## TaNb$_2$V$_2$N$_5$ [R3m], at p = 8 GPa
r²SCAN+rVV10 results
DOS within ~0.2 eV of E$_F$: 0.601 states/eV per atom

## Sr$_2$RuNbO$_6$ [I4/m], biaxial ε$_∥$ = -0.5%, (001) plane
rSCAN results
DOS within ~0.2 eV of E$_F$: 0.312 states/eV per atom
spin polarization around the Fermi energy: -99.85 %
largest local magnetic moment (spin contribution): 0.819 μB